DFT results

* O2 adsorbed on Al-terminated RuAl(100) precovered with 16.7 O per nm², 1.07 nm² cell: rev-vdW-DF2 (remark: the surface itself rearranges; the layer rearranges into a lower form than its reference; it may split as it lands; the layer has a lower arrangement that the search missed) net Bader charge on the adsorbate -1.73 e, work function change on adsorption 0.18 eV, highest harmonic wavenumber of the adsorbate 733 cm-1
* the reaction MoO2(NH3)* → MoO2(NH2)* + H* on Mo/N-terminated β-Mo2N(001): rev-vdW-DF2 (remark: this method puts whole depositions too far uphill) reaction energy (each species adsorbed separately) -0.36 eV
* a-SiO2 with a surface OH coverage of 4.1 per nm², bis(acetylacetonato)dicarbonylruthenium adsorbed on a full inhibitor layer of acetic acid (bound by AcOH + OH* → C2H3O2* + H2O; 3.4 per nm²), less one molecule per cell,, 1.45 nm² cell: transition-state theory on optB88-vdW//r2SCAN+rVV10 (remark: not checked against measurements; one patch of a glass that a learned potential made; the slab has a lower form; with estimated vibrations) Arrhenius activation energy of molecular desorption (250 °C) 1.17 eV, log10 of the rate constant of molecular desorption in s⁻¹ (150 °C) 4.8, log10 of the rate constant of molecular desorption in s⁻¹ (250 °C) 7.5, log10 of the rate constant of molecular desorption in s⁻¹ (350 °C) 9.2
* aqueous GeH2(SiH3)-SiH3 + HF2⁻ reaction (Ge–Si cleavage, SiGe cluster model), 3 further explicit waters, etchant at 1 mol/L, direct path with no adduct: LC-ωPBE-D3(BJ)/SMD//B3LYP-D4 (remark: this method missed its lab check; ωB97M-V's barriers for Ge and SiGe are far above those from measured etch rates) Gibbs energy barrier at 25 °C (largest rise from the reactants or any minimum reached first) 172.8 kJ/mol, log10 of the Eyring rate per bond in s⁻¹ (25 °C, 1 mol/L of etchant) -17.5
* HfO2 (001) facet (monoclinic, aminated, bridging NH2 density 3.8 nm⁻², bridging OH density 3.8 nm⁻²) after an areal HCl uptake of 5.7 nm⁻², removal of one surface atom as HfCl4(g), 1.05 nm² cell: rev-vdW-DF2//r2SCAN+rVV10 (remark: not checked against measurements; a rebuilt layer, which a real surface needn't reach; an upper bound; the starting surface has a lower form) removal energy (at the easiest site found, with any ligands taken from the surface) 4.04 eV
* amorphous In-Ga oxide (In:Ga = 3:1), O atom (bonded to 3 In; 2.96 Å from the defect) at an O vacancy holding one H (charge -1; as H on metal; the missing O was bonded to 3 In and 1 Ga; nearest metals Ga at 1.3 Å, In at 1.7 Å, In at 2.6 Å, In at 2.6 Å and In at 3.7 Å): r²SCAN (remark: such values missed their lab check; a learned potential made the glass; metals trap two of the electrons, and in HSE06 such forms are almost never as stable as charge +1) quadrupole coupling C_Q of ¹⁷O 4.77 MHz, field-gradient asymmetry η 0.25
* MoCl⁻ formation by electron attachment to gas-phase MoFCl with loss of a neutral fluorine atom: B2GP-PLYP-D3(BJ)//ωB97X-D3(BJ) (remark: not checked against measurements; a ground state's spin is unsure) thermochemical threshold energy at 0 K 4.02 eV
* Al2O3(0001) (α phase, bare surface), ligand transfer O* + SiF4 → O-SiF3* + F*, which hands F to a top Al atom (originally bonded to 3 O), 1.37 nm² cell: transition-state theory on rev-vdW-DF2//r2SCAN+rVV10 (remark: not checked against measurements; the saddle may be that of another motion) log10 of the rate constant of crossing the barrier in s⁻¹ (from the adsorbed state, 150 °C) 8.6, log10 of the rate constant of crossing the barrier in s⁻¹ (from the adsorbed state, 250 °C) 9.4, log10 of the rate constant of crossing the barrier in s⁻¹ (from the adsorbed state, 350 °C) 10.0
* Ga-Zn-O in the amorphous phase (Ga:Zn at. ratio 1:5), O vacancy (charge +1; the missing O was bonded to 4 Zn; nearest metals Zn at 1.7 Å, Zn at 1.9 Å, Zn at 2.1 Å, Zn at 2.5 Å and Zn at 3.4 Å): HSE06 on r2SCAN geometries (remark: not checked against measurements; a learned potential made the glass; this form is never the stable one in HSE06) standard deviation of the whole ESR pattern from In, Ga and H hyperfine splittings 0.2 mT, standard deviation of the whole ESR pattern from In, Ga and H hyperfine splittings (without the nucleus that adds most) 0.1 mT, participation ratio of the spin (as a share of a cell of about 150 atoms) 0.061
* bare TiN(100), S atom (bonded to 2 C, and to Ti of the surface) of intact adsorbed thiophene, coverage 0.86 per nm²: RPBE ΔSCF on r2SCAN+rVV10 geometries (remark: not checked against measurements) core-level S 2p3/2 binding-energy shift (relative to S bonded to 2 C in gaseous thiophene, after adding the adsorbate-free surface's work function) -4.06 eV
* gas-phase dissociative ionization e⁻ + MoO(acac) → Mo(acac) + O⁺ + 2 e⁻, acac: acetylacetonato: B2GP-PLYP-D3(BJ)//ωB97X-D3(BJ) (remark: not checked against measurements; a ground state's spin is unsure) thermochemical threshold energy at 0 K 21.15 eV
* gallium arsenide [#216], periodically ordered alloy containing 1 Al_Ga per 8 Ga lattice sites, neutral Ga7AlAs8 cell of symmetry F-43m, in tension along [111], other stresses relaxed: r²SCAN strain energy (at 15% tensile strain) 173.5 meV/atom, strain energy (at 17.5% tensile strain) 219.0 meV/atom
* a-InGaZnO4 (cooled at 3 K/ps) with interstitial F, at a site where it rests at charge -1 as a fluoride ion, with F bonded to In at 2.17 Å, In at 2.23 Å, Zn at 2.47 Å, Fermi level at the conduction band minimum, against ½F2: DD-PBE0 (remark: a learned potential made the glass; not checked against measurements; one site in one model) formation energy (charge -1) -3.36 eV
* monoclinic zirconia [#14], Si_Zr-H_i associate, in its lowest form at each charge: DD-r2SCAN (remark: not checked against measurements) transition level above valence band (+1/-1) 3.91 eV, pressure coefficient of the transition level's height above the valence band (+1/-1) 18 meV/GPa, pressure coefficient of the transition level's depth below the conduction band (+1/-1) -16 meV/GPa
* diamond cubic silicon, Al_Si-Au_Si associate, charge -1, spin 1/2, about Cs symmetry, nucleus: Si with 4 Si at 2.35 to 2.37 Å, 2.36 Å from the atom with the most spin, mean of 2 alike: DD-PBE0 on HSE06 geometries (remark: the isotropic part lacks core polarization) isotropic ²⁹Si hyperfine coupling a -13.4 MHz, axial ²⁹Si hyperfine coupling b (A∥ = a + 2b) -3.69 MHz
* Si-H bond breaking in SiHF2-H (etch species: OH⁻, solvent: water), 3 further explicit waters, etchant at 1 mol/L, associative path: DLPNO-CCSD(T)/CBS//B3LYP-D4 plus ωB97M-V/SMD solvation (remark: this method missed its lab check) Gibbs energy of the reactant complex relative to the separated reactants (25 °C) 32.1 kJ/mol, Gibbs energy of the first intermediate relative to the separated reactants (adduct, 25 °C) -56.9 kJ/mol, Gibbs energy of the second transition state relative to the separated reactants (Si-H breaks, 25 °C) 27.8 kJ/mol, Gibbs energy of the second intermediate relative to the separated reactants (with the bond broken and a new group on the center, 25 °C) 21.8 kJ/mol, Gibbs energy of the product complex relative to the separated reactants (25 °C) -149.4 kJ/mol
* gas-phase dissociative ionization e⁻ + InMe3(thf) → InMe2(thf) + CH3⁺ + 2 e⁻, thf: tetrahydrofuran: r2SCAN-D4//ωB97X-D3(BJ) (remark: not checked against measurements) thermochemical threshold energy at 0 K 12.69 eV
* Si-terminated CaF2-type NiSi2(111) with a single Al atom adsorbed per surface supercell, cut with its top layer 0.78 Å above the next (Ni) layer, 151 Å² surface cell: r2SCAN + Boltzmann transport (remark: this method missed its lab check on pure metals) diffuseness 1 - p of electron scattering (share of drift momentum lost, 0 if specular) 0.557, added resistivity times thickness per surface of a thick film 16.90 μΩ cm nm, diffuse-scattering cross-section per defect 9.3 Å², rise in resistivity times thickness over the clean surface's, scaled to one defect per nm² 2.83 μΩ cm nm
* cubic tungsten [#229], O_i defect: LAK + defect scattering theory (remark: spin-orbit coupling would change it) residual resistivity in the dilute limit 8.07 μΩ cm per at.%
* tetragonal molybdenum disilicide [#139], C11b structure, in hydrostatic tension: r²SCAN lowest phonon frequency (over a small supercell's wavevectors without the translations, negative if imaginary, at 10% mean linear strain) 1.31 THz
* one rhodium atom on a free-standing graphene sheet with a 21.8° tilt boundary of 5- and 7-membered carbon rings: RPBE on r2SCAN+rVV10 geometries (remark: not checked against measurements) barrier to pass through the sheet from where it lands 4.89 eV
* free-standing Hf0.5Zr0.5O2 slab (parent phase: polar orthorhombic Pca21, orientation: (001), cation layers: 6), polar axis c, Hf and Zr in alternate planes, with 2 HCl taken up on each face per 26 Å² cell, faces named by its polarization as cut: LDA on r2SCAN+rVV10 geometries (remark: not checked against measurements; the film left that phase as it relaxed, and what it became depends on the search) excess energy per surface area (mean of both faces, relative to the crystal and free HCl at 0 K) -0.471 J/m², energy relative to the bulk monoclinic (P21/c) phase and free HCl at 0 K -85.7 meV per cation
* interstitial O in amorphous In-Ga-Zn oxide (In:Ga:Zn = 4:1:1), at a site where it rests at charge 0 as a peroxide ion, with O bonded to In at 2.15 Å, In at 2.37 Å, and O bonded to In at 2.15 Å, In at 2.28 Å, In at 2.38 Å: HSE06 (remark: a learned potential made the glass; not checked against measurements, and a related check on crystals missed; a single hole may be bound too weakly; one site in one model) transition level below conduction band (0/-1) -0.07 eV, transition level below conduction band (-1/-2) 0.91 eV, transition level above valence band (0/-1) 2.24 eV, transition level above valence band (-1/-2) 1.27 eV
* gaseous Co(NH2)(chd)⁺, quartet, cation of: amido(1,3-cyclohexadiene)cobalt: ωB97X-D3(BJ) (remark: a ground state's spin is unsure) Hirshfeld charge on the Co atom 0.45 e, Hirshfeld charge on the amido ligand -0.03 e, Hirshfeld charge on the 1,3-cyclohexadiene ligand 0.58 e, Hirshfeld spin population on the Co atom 2.48, Hirshfeld spin population on the amido ligand 0.38, Hirshfeld spin population on the 1,3-cyclohexadiene ligand 0.14
* polar dissociation of an isolated Nb(SiH3)Cl4 molecule to Nb(SiH3)Cl3⁺ and Cl⁻ by electron impact: B2GP-PLYP-D3(BJ)//ωB97X-D3(BJ) (remark: not checked against measurements) thermochemical threshold energy at 0 K 7.45 eV
* reaction Ru(Me-amd)2(CO)2* + O* → Ru(Me-amd)(CO)2* + CH3NC(CH3)(O)NCH3* on Ru(0001), Me-amd: N,N'-dimethylacetamidinate: harmonic transition-state theory on r2SCAN+rVV10//rev-vdW-DF2 (remark: the same calculation in rev-vdW-DF2 missed its lab check on barriers; only an estimate, as no saddle converged) log10 of the forward rate constant in s⁻¹ (200 °C, per site at unit coverages) 0.6, log10 of the forward rate constant in s⁻¹ (300 °C, per site at unit coverages) 2.9, log10 of the forward rate constant in s⁻¹ (400 °C, per site at unit coverages) 4.5, log10 of the backward rate constant in s⁻¹ (300 °C, per site at unit coverages) 0.3
* one absorbed water molecule (undissociated or split into a hydroxyl pair) in an amorphous oxide with cation ratio In:Ga:Zn = 2:3:1, mean over sites beside voids, Fermi level at the conduction band minimum, against water vapour: r²SCAN (remark: a learned potential made the glass; not checked against measurements, and a related check on crystals missed; without dispersion) formation energy (charge 0, as two hydroxyls) -1.11 eV, formation energy (charge 0, as a whole molecule) -0.54 eV
* Si substituting for W at the (112)[1-10] symmetric tilt grain boundary in C11b WSi2, substituting on the most open W site, one antisite atom per 0.82 nm²: r²SCAN (remark: not checked against measurements; the antisite atom relaxes over 1 Å off that site) segregation energy from a substitutional site in bulk WSi2 (negative if bound) -2.89 eV
* H⁺ fragment ion production via e⁻ + WHF → WF + H⁺ + 2e⁻ in the gas phase: PBE0-D3(BJ)//ωB97X-D3(BJ) (remark: not checked against measurements) thermochemical threshold energy at 0 K 16.63 eV
* gaseous tetrakis(ethylmethylamido)tin (Sn(NEtMe)4), N atom (bonded to 2 C and Sn; one of 4 alike), isolated molecule: HSE06 ΔSCF on r2SCAN+rVV10 geometries core-level N 1s binding energy (from the vacuum level, calibrated to one measured line) 403.18 eV, core-level N 1s binding-energy shift (relative to N bonded to 3 H in gaseous NH3) -2.34 eV
* amorphous indium gallium zinc oxide with an atomic ratio of In:Ga:Zn = 3:2:1, H atom (neighbours In at 1.74 Å (which has 5 O), In at 2.00 Å (6 O); nearest O at 2.13 and 2.57 Å) at interstitial H (charge -1; as H on metal; nearest metals In at 1.7 Å, In at 2.0 Å, Ga at 2.6 Å, Ga at 2.7 Å and Ga at 3.5 Å): HSE06 on r2SCAN geometries (remark: such values missed their lab check, which had only other elements; a learned potential made the glass; usually not the lowest form at this charge) quadrupole coupling C_Q of ²H 0.066 MHz, field-gradient asymmetry η 0.35
* CdSe [F-43m], twin lamella three spacings thick on (111), both faces together: LDA on r2SCAN geometries (remark: not checked against measurements) fault energy 6.0 mJ/m²